Calculated properties

[r2SCAN+D3(BJ)-ATM] Y4AgHg2In (R-3m, No. 166), +3.38% shear strain between [0001] and [11-20]: density of states within about 0.2 eV of the Fermi energy = 0.743 states/eV per atom
[rev-vdW-DF2] Sr2SbNbO6 (Pmm2): density of states within about 0.2 eV of the Fermi energy = 0.162 states/eV per atom
[DFT-PBE] Au4N3Br3 (C2) (remark: doubtful): density of states within about 0.2 eV of the Fermi energy = 0.194 states/eV per atom
[PW91] simple cubic Bi: density of states within about 0.2 eV of the Fermi energy = 0.565 states/eV per atom, ⟨v_F⟩ = 16.41 10⁵ m/s
[DFT-r2SCAN] Cu2PdSn (P2_1/m, No. 11), -0.5% biaxial strain in the (001) plane: density of states within about 0.2 eV of the Fermi energy = 0.342 states/eV per atom, E(ε) − E(0) = 0.388 meV/atom, average in-plane stress (tensile positive) = -0.829 GPa
[DFT-PBE] Ti4CN3 (P4/mmm), -1% uniaxial strain along [001]: density of states within about 0.2 eV of the Fermi energy = 0.396 states/eV per atom, E(ε) − E(0) = 1.549 meV/atom, stress along the uniaxial loading direction (positive for tension) = -5.213 GPa
[BLYP] SiC (Pmma, No. 51): density of states within about 0.2 eV of the Fermi energy = 0.253 states/eV per atom, ⟨v_F⟩ = 7.355 10⁵ m/s
[DFT-r2SCAN] Pb4SiC3 (P3m1, No. 156): density of states within about 0.2 eV of the Fermi energy = 0.284 states/eV per atom
[DFT-PBE] perovskite-type Mn4C (Pm-3m, No. 221), -3% biaxial strain in the (111) plane, other dimensions held (remark: doubtful): density of states within about 0.2 eV of the Fermi energy = 0.774 states/eV per atom, near-E_F spin polarization = 47.82 %, maximum spin magnetic moment on a single atom = 3.039 μ_B, E(ε) − E(0) = 31.95 meV/atom, average in-plane stress (tensile positive) = -17.30 GPa
[DFT-PBE] Ni2Pt2GeSi3 (Pm): density of states within about 0.2 eV of the Fermi energy = 0.296 states/eV per atom
[DFT (LDA)] Lu2In3Al3 (Pmm2, No. 25) (remark: doubtful): density of states within about 0.2 eV of the Fermi energy = 0.380 states/eV per atom
[DFT-r2SCAN] HfTaN2 (P-6m2, No. 187): density of states within about 0.2 eV of the Fermi energy = 0.327 states/eV per atom
[PBE+D3(BJ)] Ca2C (R-3m), on the lattice of Ca2N: density of states within about 0.2 eV of the Fermi energy = 1.425 states/eV per atom, ⟨v_F⟩ = 1.514 10⁵ m/s
[LDA+U] Mg2CuO2Cl2 (I4/mmm, No. 139): density of states within about 0.2 eV of the Fermi energy = 0.115 states/eV per atom
[SCAN] MnCuAl4 (I422, No. 97): density of states within about 0.2 eV of the Fermi energy = 0.283 states/eV per atom, near-E_F spin polarization = 45.51 %, maximum spin magnetic moment on a single atom = 1.828 μ_B
[DFT-PBE] NbWMoSi6 (I4mm, No. 107): density of states within about 0.2 eV of the Fermi energy = 0.221 states/eV per atom
[PBE+D3(BJ)] 1T-NbSe2 (P-3m1), -0.5% biaxial strain in the (0001) plane: density of states within about 0.2 eV of the Fermi energy = 0.533 states/eV per atom, ⟨v_F⟩ = 5.309 10⁵ m/s, E(ε) − E(0) = 0.600 meV/atom, average in-plane stress (tensile positive) = -0.878 GPa
[PBEsol+D3(BJ)] GaSbPAs (R3m, No. 160), on the lattice of GaAlPAs: density of states within about 0.2 eV of the Fermi energy = 0.495 states/eV per atom, ⟨v_F⟩ = 7.609 10⁵ m/s
[DFT-r2SCAN] WC (P6_3mc, No. 186), on the lattice of WN (remark: doubtful): density of states within about 0.2 eV of the Fermi energy = 0.208 states/eV per atom
[DFT (LDA)] TaNbCN (R3m, No. 160), -1.5% biaxial strain in the (11-20) plane: density of states within about 0.2 eV of the Fermi energy = 0.303 states/eV per atom, ⟨v_F⟩ = 7.881 10⁵ m/s, E(ε) − E(0) = 10.63 meV/atom, average in-plane stress (tensile positive) = -10.42 GPa
[DFT-PBE] AgNiAsI (R3m, No. 160): density of states within about 0.2 eV of the Fermi energy = 0.660 states/eV per atom, ⟨v_F⟩ = 3.711 10⁵ m/s
[vdW-DF-cx] Ag3Cu3Bi2 (Pmm2), +3% biaxial strain in the (001) plane: density of states within about 0.2 eV of the Fermi energy = 0.345 states/eV per atom, E(ε) − E(0) = 8.849 meV/atom, average in-plane stress (tensile positive) = 2.987 GPa
[revTPSS] α-Sn (Fd-3m) (remark: doubtful): density of states within about 0.2 eV of the Fermi energy = 0.062 states/eV per atom
[DFT-r2SCAN] NbZr2O6 (P-3m1, No. 164): density of states within about 0.2 eV of the Fermi energy = 0.740 states/eV per atom